DFT results

* K₂Li₄BiSb (Pmm2): DFT (PBEsol) (remark: without LO-TO splitting) highest zone-center phonon 386 cm-1